Compound	Case	Method	Remark	Result
reaction Ru(cymene)(chd)* → Ru(cymene)* + chd* on Ru(10-15)	chd: 1,3-cyclohexadiene, cymene: p-cymene	harmonic transition-state theory on rev-vdW-DF2	this method missed its lab check on barriers; an adsorbate's ring lies on the surface, and has nearly left its metal	log10 of the forward rate constant in s⁻¹ (200 °C) 8.1; log10 of the forward rate constant in s⁻¹ (300 °C) 9.1; log10 of the forward rate constant in s⁻¹ (400 °C) 9.8; log10 of the backward rate constant in s⁻¹ (300 °C, per site at unit coverages) 2.4
reaction Ir(Me-amd)(CO)2* → Ir(Me-amd)(CO)* + CO* on Ir(111) precovered with 15.5 Zn per nm²	1.61 nm² cell, Me-amd: N,N'-dimethylacetamidinate	harmonic transition-state theory on RPBE//rev-vdW-DF2	may be too fast, as any rise to the separated fragments isn't counted; the reactant is unbound in this method, so this means little	log10 of the forward rate constant in s⁻¹ (200 °C) 0.3; log10 of the forward rate constant in s⁻¹ (300 °C) 2.6; log10 of the forward rate constant in s⁻¹ (400 °C) 4.2